DFT results

| Compound | Space group | System | Theory | Remark | Result |
|---|---|---|---|---|---|
| the reaction SiH2Cl2* → SiH2Cl* + Cl* on Ni(111) | - | - | optB88-vdW//rev-vdW-DF2 | the same calculation in rev-vdW-DF2 missed its lab check; it probably has a faster way to split; only an estimate, as no saddle converged; a reactant or product has no intact minimum | ETS relative to the gas-phase reactant -0.38 eV |
| gaseous N,N'-diisopropyl-N'',N''-dimethylguanidine (Hguan) | - | C atom (bonded to 3 N), isolated molecular species | HSE06 ΔSCF on r2SCAN+rVV10 geometries | - | carbon 1s ionisation energy referred to the vacuum level and calibrated against one measured line 292.46 eV; shift in C 1s core ionisation energy relative to carbon attached to 4 H in CH₄ gas 1.61 eV |
| amorphous indium gallium zinc oxide with an atomic ratio of In:Ga:Zn = 4:2:3 | - | Zn atom (neighbours O at 1.93, 2.03, 2.31 and 2.31 Å; H at 1.61 Å; nearest metal In at 3.16 Å; 1.61 Å from the defect) at an O vacancy holding one H (charge -1; as H on metal; the missing O was bonded to 3 In and 1 Zn; nearest metals In at 1.9 Å, In at 2.2 Å, In at 2.2 Å, In at 2.4 Å and Zn at 2.9 Å) | HSE06 ΔSCF on r2SCAN geometries | not checked against measurements; a learned potential made the glass; it may ionize in a larger cell; metals trap two of the electrons, and in HSE06 such forms are almost never as stable as charge +1; without the cell's charged background, about 0.2 eV higher per unit of positive charge | Zn 2p core-level binding energy shift relative to the Zn average in the defect-free film -0.39 eV |
| intermediate in the aqueous cleavage of the Si-O bond of Si(OH)3-OSi(OH)3 (a cluster model of SiO2) by H3PO4 with H3O⁺ | - | 3 further explicit waters, etchant at 1 mol/L, its parts already together, associative path; at this point: adduct | ωB97M-V/SMD//B3LYP-D4 | - | Si-O WBO (bond to leaving group) 0.67; IAO charge on the central Si atom 1.90 e; IAO partial charge of the leaving oxygen atom -1.02 e |
| H-Si(100) surface (2×1, 1 H on each dimer atom) | - | etch step (*O)(*Si)(*SiH)SiF + HF(g) + H2O(g) → (*Si)(*SiH)SiF2···*OH + H2O(g) (HF adding across the Si-O back bond, with H2O as the proton's relay; O inserted in one of its back bonds), 1.18 nm² surface cell | HSE06-D3(BJ)//r2SCAN+rVV10 with a ωB97M-V cluster correction | not checked against measurements; a better way to the gas may need less | desorption energy of the gas-phase product 0.71 eV |
| N on O's site with added F near the interface of amorphous Al2O3 on amorphous InGaZnO4 | - | 6.5 Å into the amorphous InGaZnO4 from interface 1 | HISS | one site in one model; a metastable level in HSE06; the glass itself may hold the carrier; includes a wider rearrangement of the stack; its depth differs with its charge; the same calculation in HSE06 missed its lab check | (+3/+2) charge transition level above the VBM of amorphous InGaZnO₄ 3.35 eV |
| SiH₃Cl* → SiH₃* + Cl* on the Si-terminated tetragonal MoSi₂(112) surface | - | - | r2SCAN+rVV10//rev-vdW-DF2 | not checked against measurements | reaction energy with each species adsorbed separately -1.32 eV |
| [TaF₂(OH)₃(H₂O)] = [TaF₂(OH)₄]⁻ + H⁺ in aqueous solution | - | - | LC-ωPBE-D3(BJ)/SMD//B3LYP-D4 with no outer waters and a literature proton hydration energy | the same calculation in ωB97M-V/SMD missed its lab check; the method's mean absolute error on like measurements is 4.1 log units | acidity constant pK_a at 25 °C 4.5 |
| amorphous indium gallium zinc oxide with an atomic ratio of In:Ga:Zn = 10:1:1 | - | O atom (bonded to 3 In; 3.48 Å from the defect) at an O vacancy holding one H (charge -1; as H on metal; the missing O was bonded to 4 In; nearest metals In at 2.2 Å, In at 2.4 Å, In at 2.5 Å, In at 2.6 Å and In at 2.6 Å) | r2SCAN | not checked against measurements; a learned potential made the glass; it may ionize in a larger cell; metals trap two of the electrons, and in HSE06 such forms are almost never as stable as charge +1; without the cell's charged background, about 0.2 eV higher per unit of positive charge; with the core hole its sign may differ | initial-state contribution to the O 1s binding energy shift from the average over O atoms in the defect-free film -0.24 eV; initial-state oxygen 1s core-electron binding energy minus that of the same atom without the defect -0.26 eV |
| the (0001) twin boundary in WC-type TaN | - | - | RPBE | not checked against measurements; may not be converged | work of separation (W_sep) 6.40 J/m² |
| 3C-silicon carbide | - | substitutional hafnium on the silicon site, charge state 0, defect concentration 1×10²⁰ cm⁻³, T = 300 K, within the RTA | HSE06 (partly with r2SCAN force constants) + T-matrix and Boltzmann transport | the same calculation in r2SCAN missed its lab check; from a small supercell, whose images affect the defect strongly | phonon frequency at 50% cumulative lattice thermal conductivity 6.4 THz; phonon mean free path (MFP) at which cumulative κ reaches 50% of the total 76 nm |
| reactant complex of the gas-phase reaction Ru(cyclo[CHCHCHCHN])(EtCp) + Si(OH)(NH2)3 → Ru(cyclo[CHCHCHCHN])(OSi(NH2)3) + EtCpH | - | singlet; second reactant: a molecular model of a silanol on nitride; surface modeled: silicon nitride; EtCpH: 1-ethylcyclopentadiene | r2SCAN-D4//ωB97X-D3(BJ) | not checked against measurements | H − H(separated reactants) at 298 K -40.2 kJ mol⁻¹ |
| H₂O* + F* → HF* + OH* step on the (211) surface of Rh | - | - | rev-vdW-DF2 | this method missed its lab check; the saddle is mainly another motion than the bond's breaking | activation energy Ea (reference: reactants adsorbed separately) 0.18 eV |
| m-phase HfO₂ (P21/c) with a titanium content of 6.25% of all cations | - | coherent with the (111) plane of the polar phase at -1% biaxial strain, in its own most stable orientation, one SQS supercell (Hf₃₀Ti₂O₆₄) | r2SCAN | not checked against measurements | mean static relative permittivity at constant strain 23.2; out-of-plane static dielectric constant at constant strain, long axis about 55° and twofold axis about 55° off the film normal, the normal lying in its acute angle 20.7; orientationally averaged ε∞ 4.64; minimum principal value of the static relative permittivity tensor at fixed strain 15.7; intermediate principal clamped static permittivity ε^S 22.7; largest principal static εr at constant strain 31.1 |
| an isolated pair of neutral Mo and Au atoms | - | lowest electronic state found | scalar-relativistic r2SCAN | - | E(next) − E(lowest) for the electron configurations found at R = 0.35 Å 0.80 eV; E(next) − E(lowest) for the electron configurations found at R = 0.4 Å 0.06 eV; E(next) − E(lowest) for the electron configurations found at R = 0.45 Å 0.08 eV; E(next) − E(lowest) for the electron configurations found at R = 0.5 Å 0.65 eV; E(next) − E(lowest) for the electron configurations found at R = 0.6 Å 0.05 eV; E(next) − E(lowest) for the electron configurations found at R = 0.7 Å 0.06 eV |
| Ruddlesden–Popper (RP) compound Ba₂SnO₄ | - | cell and ions fully relaxed at 0 GPa, I4/mmm, Ruddlesden-Popper prototype axes ordered a ≤ b | PBEsol | not checked against measurements | average bond angle at anions shared by neighboring octahedra 180.0 degrees |
| gaseous SbH2Ph | - | name: dihydrido(phenyl)antimony | ωB97M-V//ωB97X-D3(BJ) | - | Sb 5p contribution to the orbital from which the electron is removed in vertical ionisation 62 %; Sb 5s contribution to the orbital from which the electron is removed in vertical ionisation 14 %; C 2p contribution to the orbital from which the electron is removed in vertical ionisation 14 %; H 1s contribution to the orbital from which the electron is removed in vertical ionisation 8 %; RMS radius of the orbital vacated by vertical ionization 1.9 angstrom |
| amorphous indium gallium zinc oxide with an atomic ratio of In:Ga:Zn = 1:1:4 | - | O atom (bonded to 1 Ga and 2 Zn; 3.72 Å from the defect) at interstitial H (charge -1; as a hydroxyl; nearest metals Zn at 2.4 Å, Zn at 2.6 Å, Zn at 2.6 Å, Ga at 2.7 Å and In at 2.7 Å) | r2SCAN | not checked against measurements; a learned potential made the glass; the structure isn't a minimum in HSE06; it may ionize in a larger cell; metals trap two of the electrons, and in HSE06 such forms are almost never as stable as charge +1; without the cell's charged background, about 0.2 eV higher per unit of positive charge; with the core hole its sign may differ | initial-state contribution to the O 1s binding energy shift from the average over O atoms in the defect-free film -0.10 eV; initial-state oxygen 1s core-electron binding energy minus that of the same atom without the defect -0.02 eV |
| OH-terminated amorphous Al₂O₃ (7.2 OH nm⁻²) | - | N atom (bonded to 2 N) of intact adsorbed benzotriazole, θ = 0.90 nm⁻² | PBEsol ΔSCF on r2SCAN+rVV10 geometries | not checked against measurements; one small patch, and a learned potential made the glass; the surface is metastable, as it has a lower form | core-level N 1s binding-energy shift (relative to N bonded to 2 N in gaseous benzotriazole) -0.07 eV |
| electron ionization of gaseous Al(NH₂)₂ with neutral loss of Al(NH₂) to leave NH₂⁺ and 2 free electrons | - | - | r2SCAN-D4//ωB97X-D3(BJ) | not checked against measurements | 0 K thermochemical threshold energy 13.86 eV |
| amorphous InGaZnO₄ generated with a cooling rate of 3 K/ps | - | Ga atom (bonded to 4 O; 3.50 Å from the defect) at an O vacancy (charge +2; the missing O was bonded to 2 In, 1 Ga and 1 Zn; nearest metals In at 2.4 Å, In at 2.5 Å, Zn at 2.5 Å, Ga at 2.9 Å and Ga at 3.4 Å) | r2SCAN | such values missed their lab check; a learned potential made the glass | ⁷¹Ga quadrupole coupling C_Q (eQV_zz/h) 16.9 MHz; EFG tensor asymmetry 0.26 |
| indium phosphide | - | substitutional iodine on the phosphorus site, +2 charge state, 1 × 10²⁰ defects per cm³, excluding phonon scattering by free carriers | PBEsol (partly with r2SCAN force constants) + T-matrix and Boltzmann transport | the same calculation in r2SCAN missed its lab check on dopants that give free carriers; the defect's scattering is probably a little low | κ_lat at 300 K with the defect modeled as a pure force-constant perturbation 19.2 W/m·K |
| monoclinic hafnia | #14 | substitutional carbon on the oxygen site, charge +3, spin 1/2, on the O site with 3 Hf at a mean 2.08 Å, about C1 symmetry, nucleus: Hf with 6 O at 2.06 to 2.19 Å and 1 C at 2.31 Å, 2.31 Å from the atom with the most spin | HSE06 | the isotropic part lacks core polarization | smallest-magnitude principal value of the ¹⁷⁷Hf hyperfine tensor 4.34 MHz; principal component of A(¹⁷⁷Hf) with the second-largest magnitude 9.69 MHz; ¹⁷⁷Hf HFC principal value Aii (greatest in magnitude) 40.3 MHz |
| gaseous Ir(acac)(C2H4) | - | name: (acetylacetonato)(ethylene)iridium | PBE0-D3(BJ)//ωB97X-D3(BJ) | not checked against measurements | vertical ionization potential 6.84 eV; ionization energy (adiabatic) 6.77 eV; EA_vert 0.51 eV; adiabatic electron affinity EA_ad 1.17 eV; VDE (anion) 1.77 eV |